Simulation summary

Calculations on iron beryllium silicide (FeBeSi) (Fdd2, orthorhombic) with DFT-r2SCAN yield a density of 5.38 g/cc, an E_hull (compound itself excluded from the hull) of -12 meV per atom and a cohesive energy of 4.65 eV atom⁻¹. When FeBeSi (Γ) is measured, the density is 5.13 g/cm³.
Calculations on Cu2SiTe3 (Imm2, orthorhombic) with r2SCAN+rVV10 yield a density of 5.81 g/cc, a cohesive energy of 3.52 eV atom⁻¹ and a DOS at E_F of 0.119 per eV per atom. When Cu2SiTe3 (cubic or tetragonal) is measured, the density is 5.47 g/cm³ (300 K).
Calculations on La2PNSe4 (P21, monoclinic) with r2SCAN+rVV10 yield a density of 5.62 g/cc, an E_hull (compound itself excluded from the hull) of 104 meV per atom, a cohesive energy of 4.97 eV atom⁻¹ and a DOS at E_F of 0.12 per eV per atom.
With DFT-r2SCAN, we obtain for barium molybdenum oxide (BaMo2O6) (P212121, orthorhombic) a density of 5.63 g/cc, an E_hull (compound itself excluded from the hull) of 125 meV per atom and a cohesive energy of 5.79 eV atom⁻¹.
With r2SCAN+U, we obtain for copper cobalt oxide (Cu2Co3O5) (P3m1, trigonal) a density of 6.23 g/cc and an E_hull (compound itself excluded from the hull) of 48 meV per atom.
Calculations on Pt2GaSe5F (Pnma) with r2SCAN+rVV10 yield a density of 7.85 g/cc, an E_hull (compound itself excluded from the hull) of 48 meV per atom and a cohesive energy of 4.11 eV atom⁻¹.
With DFT-r2SCAN, we obtain for chalcopyrite copper gallium diselenide (I-42d, tetragonal) a density of 5.54 g/cc, an E_hull (compound itself excluded from the hull) of -42 meV per atom and a cohesive energy of 3.52 eV atom⁻¹. Experiment gives it a density of 5.56 g/cm³ (chalcopyrite) and a cohesive energy of 3.456 eV per atom (mass spectrometry).
With DFT-r2SCAN, we obtain for AcNiO2 (P4/mmm) a density of 9.27 g/cc, an E_hull (compound itself excluded from the hull) of 161 meV per atom, a cohesive energy of 5.88 eV atom⁻¹ and a DOS at E_F of 0.09 per eV per atom.